Simulation summary

compound  symmetry  functional  result
Mn2As3  C2/m  r2SCAN  d(log moment)/d(log volume) 0.81; bulk modulus under hydrostatic loading 59.9 GPa
Ga3AlSe4  P6_3mc  HSE06  calculated bandgap 1.83 eV
V4(P4O13)(PO4)(P2O7)  P-1  r2SCAN+U  hole effective mass m_h* at 9° from the (100) normal 28 m₀
La2Y3Ga4  P2_1/c  r2SCAN  La 5d electron count per atom (filled states) 2.0; mean energy of the filled lanthanum 5d states measured from the Fermi level -1.35 eV; La 4f electron count per atom (filled states) 0.1; mean energy of the filled lanthanum 4f states measured from the Fermi level -0.78 eV; Y 4d electron count per atom (filled states) 1.9; mean energy of the filled yttrium 4d states measured from the Fermi level -1.42 eV
C16H12CdN2O8  P2/c  r2SCAN+rVV10  effective electron mass in the c direction 3.0 m₀; m_e* along b 12 m₀; effective mass of electrons normal to the (100) plane 46 m₀
Ba2Zn3F10  C2/m  r2SCAN  electron effective mass m* 0.53 m₀
CuPtSbS3  P212121  r2SCAN with spin–orbit coupling  valence-band spin splitting 22 meV; conduction band spin-splitting energy 56 meV
Zn4ZrTiO8  C2/m  r2SCAN  hole effective mass along b 0.83 m₀; hole effective mass m_h* at 20° from the (100) normal 1.8 m₀; m_h* (20° from c) 5.4 m₀